Calculated properties

compound & space group & functional & average volume per atom [A^3/atom] \\
\hline
Co1 Mo1 O6 Se1 & #4 & r2SCAN+U+rVV10 & 12.2 \\